Calculated properties

r2SCAN run on Cs2TcF6 (space group P-3m1), (11-20) surface, 12.4 Å film finished: surface energy = 0.3 J/m²